Calculated properties

Sr substituting for Al (Sr_Al) in InAl7N8 (#8) (ordered alloy, Wyckoff position 2a, coordinated by 4 N at an average distance of 1.91 Å) was studied in DFT (r2SCAN), where its Sr–N nearest-neighbour bond length for charge 0 equals 2.33 Å, its distance of the Sr atom from the lattice site, charge 0 equals 0.13 Å, its Sr–N nearest-neighbour bond length for charge -1 equals 2.33 Å and its distance of the Sr atom from the lattice site, charge -1 equals 0.07 Å.